Zn11HfMg in C2/m, #12 | r2SCAN | states at Fermi level with spin-orbit coupling 0.23 per eV per atom | cohesive energy with spin-orbit coupling 1.91 eV/atom
PtPdMg6 in R-3m, #166 | r2SCAN | states at Fermi level with spin-orbit coupling 0.34 per eV per atom
Ga4ZnIr3Y2 in P-4m2, #115 | r2SCAN | states at Fermi level with spin-orbit coupling 0.46 per eV per atom
Au4Mg6Ba in P-6m2, #187 | r2SCAN | states at Fermi level with spin-orbit coupling 0.49 per eV per atom
CuNbHf2 in P4/mmm, #123 | r2SCAN | states at Fermi level with spin-orbit coupling 1.03 per eV per atom | cohesive energy with spin-orbit coupling 5.58 eV/atom
GaIr2BaP in I4mm, #107 | r2SCAN | states at Fermi level with spin-orbit coupling 0.21 per eV per atom
Ta4CP2 in P-62m, #189 | r2SCAN | states at Fermi level with spin-orbit coupling 0.47 per eV per atom | cohesive energy with spin-orbit coupling 7.16 eV/atom
SnNi3 in Pmmn, #59 | r2SCAN | states at Fermi level with spin-orbit coupling 0.57 per eV per atom